DFT results

crystal; symmetry; case; functional; remark; result
zinc-blende GaAs; F-43m; Ir on Ga's site, net spin 0 μB at charge +2 and 1 μB at charge +1; r2SCAN; such values missed their lab check; 0 K emission peak width (FWHM) for capture of a CBM electron by the +2 charge state 0.11 eV
elemental silicon-I; -; O at an interstitial site next to substitutional S, net spin 0 μB at charge +2 and 1 μB at charge +1; DD-r2SCAN; such values missed their lab check; 0 K emission peak width (FWHM) for capture of a CBM electron by the +2 charge state 0.05 eV
alpha-aluminum(III) oxide; R-3c; substitutional Be on the Al site, net spin 2 μB at charge +1 and 1 μB at charge 0; HISS; such values missed their lab check; 0 K emission peak width (FWHM) for capture of a CBM electron by the +1 charge state 0.80 eV
monoclinic hafnium(IV) oxide; P2_1/c; O vacancy next to substitutional W on the Hf site, on the O site with 3 Hf neighbours at a mean 2.08 Å, net spin 2 μB at charge 0 and 3 μB at charge -1, in a metastable form at charge 0; DD-r2SCAN; "the host also self-traps holes; such values missed their lab check"; photoluminescence linewidth at 0 K for recombination of a valence-band hole with the defect in charge state -1 0.54 eV
diamond-cubic germanium; -; substitutional In next to substitutional Ga, net spin 0 μB at charge 0 and 1 μB at charge -1; HISS; "the pair isn't bound at some charges; such values missed their lab check"; 0 K emission peak width (FWHM) for capture of a CBM electron by the 0 charge state 0.16 eV
wurtzite gallium mononitride; -; substitutional Mg on the Ga site next to substitutional Cd on the Ga site, net spin 1 μB at charge -1 and 0 μB at charge -2; DD-r2SCAN; "the pair isn't bound at some charges; such values missed their lab check"; "0 K emission peak width (FWHM) for capture of a CBM electron by the -1 charge state 0.40 eV; photoluminescence linewidth at 0 K for recombination of a valence-band hole with the defect in charge state -2 0.34 eV"
quartz (silicon(IV) oxide); P3_221; F at an interstitial site, net spin 0 μB at charge +1 and 1 μB at charge 0, in a metastable form at charge 0; HISS; "the same atoms are lower as another defect; a lower electronic state was found; such values missed their lab check"; 0 K emission peak width (FWHM) for capture of a CBM electron by the +1 charge state 1.66 eV
4H-carborundum; P6_3mc; Si vacancy next to substitutional As on the Si site, on the hexagonal site of Si and the quasi-cubic site of Si, net spin 1 μB at charge -2 and 0 μB at charge -3, in a metastable form at charge -2; r2SCAN; such values missed their lab check; photoluminescence linewidth at 0 K for recombination of a valence-band hole with the defect in charge state -3 0.30 eV